DFT results

- orthorhombic Sn₂HfO₆ in Pbcn, No. 60: r2SCAN meta-GGA elastic shear modulus 90 GPa, E 234 GPa
- rhombohedral Bi₁₀Se₃ in R-3m, No. 166: r²SCAN+rVV10 incompressibility 37 GPa
- tetragonal Pd₄Mg₃Si in I4/mmm, No. 139: r²SCAN+rVV10 calculated electronic band gap 0.00 eV
- monoclinic BaB₂S₄ in Cc, No. 9: r²SCAN+rVV10 crystallographic density Dx 3.25 g/cc, energy relative to competing phases -21 meV atom⁻¹, atomisation energy per atom 5.04 eV atom⁻¹